With MACE-MPA-0 (machine-learned potential), we obtain for RbScHgBr6 in P312 a bulk elastic modulus of 10 GPa. With DFT (r2SCAN), we obtain for rhombohedral SbInSe2 in R-3m a bulk elastic modulus of 40 GPa. Calculations on MgCuAl in Cmcm with EAM (force field) yield a bulk elastic modulus of 73 GPa. With HISS, we obtain for cubic magnesium gallium nitride (Mg3GaN) in Pm-3m a bulk elastic modulus of 82 GPa. Calculations on cubic Mn-Os-Sn compound Mn2OsSn in F-43m with hybrid DFT (HSE06) yield a bulk elastic modulus of 147 GPa. With Stillinger-Weber (force field), we obtain for monoclinic Cd3ZnSeTe3 in Cm a bulk elastic modulus of 48 GPa. Calculations on rhombohedral Zr-Nb-Mo compound Zr2NbMo3 in R-3m with DFT (PBEsol) yield a bulk elastic modulus of 188 GPa. With hybrid DFT (HSE06), we obtain for monoclinic NaLiZnSeS in Cm a bulk elastic modulus of 38 GPa.